{"formula": "amorphous InGaZnO4", "case": "O atom (bonded to 1 In and 2 Ga; 3.95 Å from the defect) at an O vacancy holding two H (charge 0; as two H on metals; the missing O was bonded to 1 In, 1 Ga and 1 Zn; nearest metals Ga at 1.9 Å, Zn at 2.3 Å, In at 2.5 Å, Ga at 2.8 Å and Ga at 3.1 Å)", "xc": "r2SCAN", "remark": "not checked against measurements; a learned potential made the glass; includes a lasting rearrangement of the glass; with the core hole its sign may differ", "initial-state chemical shift of the O 1s binding energy from its mean in the defect-free film [eV]": 0.17, "initial-state O 1s core-level shift (CLS) from the same atom's binding energy in the pristine structure [eV]": 0.27}